Within r2SCAN+U, with Eu²⁺ and U = 5 eV, CaEu3MgTe5 (R3m) is found to have an energy position of the first unoccupied 4f state from r²SCAN+U of 9.3 eV and a position of the highest occupied 4f level (r2SCAN+U) of -0.9 eV.
Within r2SCAN+U, with Eu²⁺ and U = 5 eV, AsAuEu (P6₃/mmc, no. 194) is found to have an energy position of the first unoccupied 4f state from r²SCAN+U of 8.7 eV and a position of the highest occupied 4f level (r2SCAN+U) of -1.7 eV.
Within r2SCAN+U, with Eu²⁺ and U = 5 eV, CsEu2Nb3O10 (P4/mmm) is found to have an energy position of the first unoccupied 4f state from r²SCAN+U of 12.6 eV and a position of the highest occupied 4f level (r2SCAN+U) of 1.9 eV.
Within r2SCAN+U, with Eu²⁺ and U = 5 eV, EuF₆Si (R3̄, no. 148) is found to have an energy position of the first unoccupied 4f state from r²SCAN+U of 15.0 eV and a position of the highest occupied 4f level (r2SCAN+U) of 4.1 eV.
Within r2SCAN+U, with Eu²⁺ and U = 5 eV, CaEu4Br4F6 (I4/mmm) is found to have an energy position of the first unoccupied 4f state from r²SCAN+U of 12.7 eV and a position of the highest occupied 4f level (r2SCAN+U) of 1.9 eV.
La2EuO2F4 (P-3m1) was studied in r2SCAN+U, with Eu²⁺ and U = 5 eV, where its energy position of the first unoccupied 4f state from r²SCAN+U equals 12.8 eV and its position of the highest occupied 4f level (r2SCAN+U) equals 2.1 eV.
europium(II) sulfate (P2₁/c, no. 14) was studied in r2SCAN+U, with Eu²⁺ and U = 5 eV, where its energy position of the first unoccupied 4f state from r²SCAN+U equals 13.5 eV and its position of the highest occupied 4f level (r2SCAN+U) equals 2.6 eV.
Within r2SCAN+U, with Eu²⁺ and U = 5 eV, Eu₂InKS₄ (I4̄2m, no. 121) is found to have an energy position of the first unoccupied 4f state from r²SCAN+U of 10.5 eV and a position of the highest occupied 4f level (r2SCAN+U) of 0.3 eV.